First-principles data

crystal  symmetry  case  theory  remark  A(¹¹⁵In) principal value (smallest in magnitude) [MHz]  ¹¹⁵In A-tensor principal component (middle in magnitude) [MHz]  principal ¹¹⁵In hyperfine coupling constant of largest magnitude [MHz]
diamond cubic Si  Fd-3m, No. 227  complex formed by a substitutional In atom and a substitutional Te atom, charge 0, spin 1/2, about C3v symmetry, nucleus: In with 3 Si at 2.50 Å and 1 Te at 2.85 Å, part of the defect, 4.35 Å from the atom with the most spin  HSE  the cell is far too small for this state; the isotropic part lacks core polarization  34.2  34.2  46.0
bixbyite In2O3  Ia-3  interstitial N, charge +2, spin 1/2, about C1 symmetry, nucleus: In with 6 O at 2.09 to 2.27 Å, 2.6 Å from the atom with the most spin  HSE  the isotropic part lacks core polarization  83.0  84.7  93.7